Computed values

Within LDA (VWN), Ge2MnSe4 (space group C2/m) (two-up, one-down spin sequence) is found to have a magnetic moment of 0.10 μB/atom. V5Te4 (space group I4/m) (at 1.5 gigapascals) was studied in r2SCAN (remark: doubtful), where its magnetic moment equals 0.95 μB/atom. V2CoNiSi2 (space group P-4m2) (-0.5% biaxial strain in the (001) plane) was studied in PBEsol (remark: doubtful), where its magnetic moment equals 0.05 μB/atom. Within LDA, In2CuCrS4 (space group Amm2) is found to have a magnetic moment of 0.57 μB/atom.